[r²SCAN+U] NaInUCl6 in #163: electrons per atom (filled shells, In 5s) = 1.9, band centre from the valence band top (filled shells, In 5s) = -2.05 eV, electrons per atom (filled shells, In 5p) = 0.6, electrons per atom (filled shells, U 6d) = 2.1, electrons per atom (filled shells, U 5f) = 2.7, band centre from the valence band top (filled shells, U 5f) = -1.14 eV
[r²SCAN+rVV10] CsAgTe3 in #15: electrons per atom (filled shells, Cs 5p) = 6.0, band centre from the valence band top (filled shells, Cs 5p) = -8.63 eV, electrons per atom (filled shells, Ag 4d) = 9.8, band centre from the valence band top (filled shells, Ag 4d) = -4.25 eV, electrons per atom (filled shells, Te 5s) = 1.9, band centre from the valence band top (filled shells, Te 5s) = -10.98 eV
[r²SCAN+rVV10] Rb2KBi2 in #15: electrons per atom (filled shells, Rb 4p) = 6.0, band centre from the Fermi level (filled shells, Rb 4p) = -12.24 eV, electrons per atom (filled shells, K 3p) = 6.0, band centre from the Fermi level (filled shells, K 3p) = -15.24 eV, electrons per atom (filled shells, Bi 6s) = 1.8, band centre from the Fermi level (filled shells, Bi 6s) = -10.04 eV
[r²SCAN] LiNb3O8 in C2/c: electrons per atom (filled shells, Nb 4d) = 2.5, band centre from the valence band top (filled shells, Nb 4d) = -3.44 eV, electrons per atom (filled shells, O 2p) = 4.8, band centre from the valence band top (filled shells, O 2p) = -2.09 eV
[r²SCAN] Sc2ZrGa in #123: electrons per atom (filled shells, Sc 3d) = 1.8, band centre from the Fermi level (filled shells, Sc 3d) = -1.37 eV, electrons per atom (filled shells, Zr 4d) = 3.2, band centre from the Fermi level (filled shells, Zr 4d) = -1.08 eV, electrons per atom (filled shells, Ga 4s) = 1.3, band centre from the Fermi level (filled shells, Ga 4s) = -6.50 eV
[r²SCAN+rVV10] UIBr6 in #12: electrons per atom (filled shells, U 6d) = 2.5, electrons per atom (filled shells, U 5f) = 2.8, band centre from the valence band top (filled shells, U 5f) = -0.85 eV, electrons per atom (filled shells, I 5p) = 4.8, band centre from the valence band top (filled shells, I 5p) = -1.18 eV, electrons per atom (filled shells, Br 4p) = 5.1
[r²SCAN] CeGdO2Te in #107: electrons per atom (filled shells, Te 5p) = 4.7, band centre from the valence band top (filled shells, Te 5p) = -2.90 eV
[r²SCAN+U] CeCmCl5 in #11: electrons per atom (filled shells, Ce 5d) = 1.4, band centre from the valence band top (filled shells, Ce 5d) = -4.97 eV, electrons per atom (filled shells, Ce 4f) = 1.3, band centre from the valence band top (filled shells, Ce 4f) = -0.98 eV, electrons per atom (filled shells, Cm 6d) = 1.6, band centre from the valence band top (filled shells, Cm 6d) = -4.51 eV